Simulation summary

Compound & Space group & Case & Theory & Remark & Result \\
\hline
monoclinic HfO$_{2}$ & P2$_{1}$/c, no. 14 & Nb–vacancy complex (Nb$_{Hf}$–V$_{O}$), minimum-energy configuration at every charge state & hybrid DFT (HSE06) & not checked against measurements & lowest principal elastic dipole moment at charge +1 and E$_{F}$ = E$_{v}$ (positive sign: defect expands the lattice) -8.1 eV; elastic dipole tensor, middle principal component, q = +1, E$_{F}$ at VBM, positive if the defect expands the lattice -5.8 eV; highest elastic dipole principal value for the defect with charge +1, Fermi level at the top of the valence band (expansion positive) -1.6 eV \\
water-induced Si–Ge bond scission in aqueous SiF$_{3}$-Ge(GeH$_{3}$)$_{3}$ (a molecular model of SiGe) & - & neat H₂O, associative path, 3 added explicit H₂O & ωB97M-V/SMD//B3LYP-D4 & this method missed its lab check; the change with temperature is unreliable; ωB97M-V's barriers for Ge and SiGe are far above those from measured etch rates & ΔG‡(80 °C, largest rise from reactants or any earlier minimum) 84.8 kJ/mol; decadic logarithm of the Eyring–Polanyi rate per bond in s⁻¹ at 80 °C in neat water 0.3; ΔG‡(160 °C, largest rise from reactants or any earlier minimum) 98.8 kJ/mol; decadic logarithm of the Eyring–Polanyi rate per bond in s⁻¹ at 160 °C in neat water 1.0 \\
TiC & Fm-3m, no. 225 & Os$_{i}$ migration & DFT (r2SCAN) & not checked against measurements & activation energy for migration in three dimensions 1.05 eV; solution energy at the highest saddle point, relative to bulk Os 9.98 eV \\
baddeleyite (ZrO$_{2}$) & - & Mg–N complex (Mg$_{Zr}$–N$_{O}$), charge +2, spin 1/2, on the O site with 3 Zr at a mean 2.09 Å, about C1 symmetry, nucleus: Zr with 7 O at 2.09 to 2.28 Å, 3.31 Å from the atom with the most spin & hybrid DFT (HSE06) & the isotropic part is numerically unsure by about 3 MHz; the isotropic part lacks core polarization & zirconium-91 principal hyperfine coupling (smallest in magnitude) -14.1 MHz; ⁹¹Zr hyperfine interaction tensor eigenvalue of second-largest magnitude -14.5 MHz; A(⁹¹Zr) principal value (largest in magnitude) -22.7 MHz \\
ZrSi$_{2}$ & Cmcm, no. 63 & vacancy-assisted Rh migration, Si-site substitution with a V_Si partner, c < a < b setting & PBEsol on r2SCAN geometries & not checked against measurements & solute–vacancy binding energy (positive = attractive) -0.24 eV \\
SiHCl$_{3}$ adsorbed on Si$_{0.5}$Ge$_{0.5}$(100) with OH on the Si and H on the Ge of each dimer, on alternate sides of the row & - & non-dissociative adsorption, θ = 0.82 nm⁻² & r2SCAN+rVV10 & one random arrangement of the alloy; at best metastable, as a reacted form is lower in r2SCAN+rVV10 & substrate deformation energy E$_{def}$,sub 0.02 eV; molecular deformation energy on adsorption 0.03 eV; adsorbate-surface interaction energy relative to the deformed fragments -0.51 eV; nonlocal dispersion component of E$_{ads}$ -0.26 eV; ΔZPE_ads 0.02 eV; highest normal-mode wavenumber of the adsorbate in the harmonic approximation 2313 1/cm \\
Ta₁ on 3% biaxially strained (tensile) graphene & - & - & transition-state theory on r2SCAN+rVV10 & this method missed its lab check on barriers & hopping rate per path in the easiest direction at 25 °C 8.8 s⁻¹; hopping rate per path in the easiest direction at 100 °C 1900 s⁻¹; hopping rate per path in the easiest direction at 250 °C 850000 s⁻¹; hopping rate per path in the easiest direction at 400 °C 2.5e+07 s⁻¹ \\
amorphous In-Ga-Zn oxide (In:Ga:Zn = 3:2:1) & - & O atom (bonded to 3 In and 1 Zn; 3.88 Å from the defect) at an O vacancy holding one H (charge +1; as H on metal; the missing O was bonded to 2 In and 1 Ga; nearest metals Ga at 1.8 Å, In at 2.2 Å, In at 2.3 Å, In at 3.6 Å and Ga at 3.7 Å) & LAK on r2SCAN geometries & such values missed their lab check; a learned potential made the glass & oxygen-17 quadrupolar coupling C_Q 3.48 MHz \\
3C-SiC & - & Co atom occupying a Si lattice site, net magnetization 0 μB (q = +1), 1 μB (q = 0) & hybrid DFT (HSE06) & a lower electronic state was found; such barriers missed their lab check, and real ones can be far lower & Marcus barrier for conduction-band electron capture by the +1 charge state 0.43 eV; classical hole trapping barrier from configuration-coordinate potential energy curves, defect charge 0 before capture 0.17 eV; hole capture barrier from Marcus theory (initial charge state 0) 0.19 eV \\
(010) 180° domain wall in orthorhombic Pca21 Hf$_{0.125}$Zr$_{0.875}$O$_{2}$ & - & tetragonal mode unchanged in sign across the wall, no offset between polar layers, one random occupation of a 216-site cell & r2SCAN+rVV10 & not checked against measurements; a lower form on the path isn't counted & mean domain-wall migration barrier for a flat wall moving one step, oxygen staying in its cation tetrahedron 21 mJ/m² \\
the reactant complex of the gas-phase protolysis Cu(hfac)(vtms) + N2H4 → Cu(NH2NH)(vtms) + Hhfac & - & singlet; Hhfac: hexafluoroacetylacetone (enol), hfac: hexafluoroacetylacetonate, vtms: vinyltrimethylsilane, SiC5H12 & PW6B95-D3(BJ)//ωB97X-D3(BJ) & not checked against measurements & enthalpy relative to the separated reactants at 298 K -53.2 kJ/mol \\
Ge–O bond cleavage in Ge(OH)-OGeOH (a cluster model of GeO) by HF together with H$_{3}$O⁺ in aqueous solution & - & associative reaction path, 1 M etchant as a preformed complex, 3 added explicit waters & ωB97M-V/SMD//B3LYP-D4 & this method missed its lab check & electronic energy change from the isolated reactants to the product complex -117.6 kJ/mol \\